Calculated properties

Calculations on a sheet of Pb4S2SeTe with HSE06 (remark: doubtful) yield an electron affinity (EA) of 2.82 eV. Calculations on a sheet of PbO (+2% uniaxial strain along a shortest lattice vector, other dimensions held) with PBEsol yield an electron affinity (EA) of 2.13 eV. Calculations on a 2D sheet of ordered Ge₀.₅Sn₀.₅Se₂ (biaxially strained in plane by +0.8%) with LDA yield an electron affinity (EA) of 5.91 eV. Calculations on a sheet of CaBr2 with RPBE yield an electron affinity (EA) of 2.39 eV. With PBEsol, we obtain for a 2D sheet of Cu₂TeS₄ an electron affinity (EA) of 5.22 eV. With PBE0@PBE, we obtain for a 2D sheet of ordered InSe₀.₅S₀.₅ (uniaxial strain ε_yy = +1%, y in-plane and ⊥ shortest lattice vector) an electron affinity (EA) of 3.78 eV. Calculations on a sheet of GeSe (+1.5% uniaxial strain along a shortest lattice vector) with LDA yield an electron affinity (EA) of 3.64 eV. Calculations on a sheet of MgCdCl4 with HSE06 yield an electron affinity (EA) of 3.49 eV.